With r²SCAN, we obtain for Sn2Te3 (R-3m) a net magnetization of 0.00 μB/atom. Calculations on ScCoSi3 (Cmmm) with r²SCAN yield a net magnetization of 0.00 μB/atom. Calculations on Tl4As2S5 (Cm) with r2SCAN+rVV10 yield a net magnetization of 0.00 μB/atom. Calculations on Ni2GaSbO6 (R3) with r²SCAN yield a net magnetization of 0.00 μB/atom. With r²SCAN, we obtain for LiAg4In3 (P-1) a net magnetization of 0.00 μB/atom. Calculations on MgCdSn2Sb4 (I-4) with r2SCAN+rVV10 yield a net magnetization of 0.00 μB/atom. Calculations on YNi3Ge2 (C2/m) with r²SCAN (remark: the magnetic order is undecided) yield a net magnetization of 0.06 μB/atom. With r2SCAN+rVV10, we obtain for MgGa2Te4 (P-3m1) a net magnetization of 0.00 μB/atom. Calculations on TiV (P21/m) with PBEsol yield a net magnetization of 0.00 μB/atom. With r2SCAN+rVV10, we obtain for Sc3RuSi3 (Pnma) a net magnetization of 0.00 μB/atom. With r2SCANh, we obtain for Ba2BiFeS5 (Pnma) a net magnetization of 0.00 μB/atom. With PBEsol, we obtain for Ti8CN4 (P-4m2) a net magnetization of 0.00 μB/atom. Calculations on BaMn2Si2 (I4/mmm) with r²SCAN yield a net magnetization of 0.00 μB/atom. Calculations on LaLuO3 (Pnma) with HSE06 yield a net magnetization of 0.00 μB/atom. Calculations on La3BiO2 (C2/m) with r2SCAN+rVV10 yield a net magnetization of 0.16 μB/atom. Calculations on CaScSb (I4/mmm) with r2SCAN+rVV10 (remark: the magnetic order is undecided) yield a net magnetization of 0.25 μB/atom.